DFT results

| compound | space group | case | method | remark | result |
|---|---|---|---|---|---|
| monoclinic Ba2CuNiO4 | #12 | (001) biaxial strain, ε = -3% | HSE06 | without LO-TO splitting | top optical phonon 599 cm⁻¹ |
| In2Al3P3As2 | R3m | - | PBEsol | - | elastic constant C13 40.06 GPa; elastic constant C33 139.4 GPa; elastic constant C44 31.76 GPa; Poisson's ratio (Hill average) 0.283; Vickers hardness (empirical estimate) 5.527 GPa; longitudinal speed of sound in a polycrystal 5.542 km/s |
| tetragonal beryllium telluride | #136 | uniaxial strain ε = -1% along [110] | r2SCAN+D4 | - | static permittivity 7.9 |
| orthorhombic bromine monochloride | #63 | (100) biaxial strain, ε = +0.5% | r2SCAN+D3(BJ) | doubtful: it relaxed to a cell whose proportions differ from the given one's by over 8% | lowest optical phonon at the zone centre (negative if imaginary) 21.58 cm⁻¹ |
| Cu2ZnSiS2Te2 | C2 | +1.5% biaxial strain in the (001) plane | HSE06 | without LO-TO splitting | top optical phonon 470 cm⁻¹ |
| CdZn3Se3Te | Cm | -3% uniaxial strain along [001] | TASK | - | calculated band gap 1.81 eV |
| trigonal Bi2STeCl2 | #156 | - | r2SCAN+D3(BJ) | - | calculated smallest direct gap 1.353 eV |
| tetragonal CaPdRhGe2 | #119 | - | r2SCAN | - | energy of formation -0.77 eV per atom |
| tetragonal ZrMoN | #129 | under 4 GPa | MACE-MPA-0 (machine-learned potential) | - | lowest optical phonon at the zone centre (negative if imaginary) 128.3 cm⁻¹ |
| tetragonal BaAgGa3 | #119 | - | HSE06 | - | bulk modulus 51 GPa |
| IrGe2 | Pnnm | - | HISS | - | density of states within about 0.2 eV of the Fermi level 0.267 states/eV per atom |
| tetragonal AuRhCu2 | #123 | - | HSE06 | doubtful: it relaxed to a cell whose proportions differ from the given one's by over 8% | energy of formation 0.04 eV per atom |
| indium monotelluride-II | - | ε_biax = +2.4% in the (111) plane, all other strains zero | PBEsol | - | lowest optical phonon at the zone centre (negative if imaginary) 75.37 cm⁻¹ |
| monoclinic Pt6SiGe3 | #12 | - | vdW-DF2 | - | density of states within about 0.2 eV of the Fermi level 0.451 states/eV per atom |
| trigonal La2AgIn3 | #156 | under 3 GPa | PET-MAD-S 1.6 (machine-learned potential) | without LO-TO splitting | top optical phonon 170 cm⁻¹ |
| InAl2PAs2 | Imm2 | - | PET-MAD-S 1.6+D3(BJ) (machine-learned potential) | - | mean lattice thermal conductivity at 300 K 25.84 W/(m K); mean lattice thermal conductivity at 300 K with a single isotope of each element 25.89 W/(m K) |